α-cristobalite SiO2(101) surface with 4.9 single silanol groups per nm², band of the symmetric Si-C stretch of CH3 bonded to Si (mixed with the symmetric Si-O stretch of O bonded to two Si; one mode per cell) at the reacting site before the step O-SiMe3* + Sn(NMe2)4 → O-Sn(NMe2)3* + SiMe3(NMe2) (earlier: SiMe3(NMe2) binds at O-H and loses NMe2 as HNMe2), cell covering 1.6 square nanometres by PBEsol (remark: not checked against measurements; less sure, as it couples to atoms that were held) -> IR band intensity per simulation cell (electric field along the surface normal) 5.7 km/mol